Calculated properties

r²SCAN run on NaMgAlH6 (P321) finished: bulk elastic modulus = 45 GPa
r²SCAN run on PdHf15O32 (P1, No. 1), (-311) surface finished: surface formation energy = 1.28 J/m²
r²SCAN+rVV10 run on Zr2TiTe2 (I4/mmm, No. 139), (001) surface finished: surface formation energy = 0.22 J/m²
r²SCAN run on Li2SrRuSi (Cmcm, No. 63) finished: heat of formation = -0.35 eV atom⁻¹